Computed values

## clean Ge(001)-2×1, reaction GeCl2(g) → GeCl2* (addition to dangling bonds; the Ge atom bridges the two sites) at the two atoms of one dimer (bare Ge and bare Ge), 2.56 nm² cell
r2SCAN+rVV10 results
length of the new Ge-Ge bond in the product (shorter of two): 2.44 Å
length of the new Ge-Ge bond in the product (longer of two): 2.46 Å

## H-terminated Si$_{0.5}$Ge$_{0.5}$(100)-(2×1) (one H per dimer atom), reaction Ge-H* + Ge2H6 → Ge-GeH3* + GeH4, 1.22 nm² of surface per supercell
r2SCAN+rVV10 results
remark: one random arrangement of the alloy
length of the new Ge-Ge bond in the product: 2.42 Å